half-Heusler NbRuSb by r²SCAN -> EPC constant λ at a p-type doping level of 0.1 holes/atom (r2SCAN) 0.27, Allen–Dynes log-average phonon frequency (0.1 holes/atom, r2SCAN) 20.0 meV, anisotropic Tc at a doping of 0.1 holes per atom (r2SCAN) 0.0 K, superconducting Tc at 0.1 holes/atom (r2SCAN) 0.0 K
TaMn3Ni12 (P4/mmm) by r²SCAN -> calculated density 9.55 g/cm^3, energy above the convex hull of competing phases 8 meV per atom, E_coh 4.82 eV/atom, Fermi-level density of states 0.55 per eV per atom
Sm2Pd3Si5 (No. 72) by r²SCAN -> compression modulus 136 GPa
HoFeC2 (Amm2), gap: HSE06, wavelength: 193, period: 100, width: 30, height: 150 by Meep, on PBEsol -> wire-grid PER at 193 nm 25.3 dB, WGP transmittance at 193 nm 28 %
HoMn2Ge2 (No. 139) by r²SCAN, from the optical spectrum -> intraband plasma frequency 1.76 eV
CaAu3Si (P4/nmm) by r²SCAN -> hyperbolic window width ΔE 0.00 eV, chroma C* 5.4, CIELAB L* 81, a* 3, CIE 1976 colour parameter b* 5, plasma energy (minimum over polarisation directions) 5.38 eV
Cu2ZnGeTe2S2 (No. 1), (01-1) slab by r²SCAN+rVV10 -> surface energy σ 0.59 J/m^2
NbW3 (No. 225) by r²SCAN -> calculated density 16.40 g/cm^3, energy above the convex hull of competing phases -7 meV per atom, E_coh 7.65 eV/atom, Fermi-level density of states 0.42 per eV per atom
Zr4Zn2O (No. 12), gap: HSE06 by Meep, on PBEsol -> best focus (BF) difference between two pitches on the photomask 7.3 nm, dense L/S contrast of the mask 95.8 %
MgIn2SnAs4 (I-42m) by r²SCAN's bands fitted to HSE06's (with spin-orbit coupling) -> input bandgap (HSE06+SOC) 0.85 eV
Y3Te4 (No. 12) by r²SCAN+rVV10 -> calculated density 5.67 g/cm^3, energy above the convex hull of competing phases 45 meV per atom, E_coh 4.93 eV/atom, Fermi-level density of states 0.24 per eV per atom
FeCo5Ga2 (No. 123) by r²SCAN+rVV10 -> calculated density 8.93 g/cm^3, energy above the convex hull of competing phases -3 meV per atom, E_coh 4.66 eV/atom, Fermi-level density of states 0.29 per eV per atom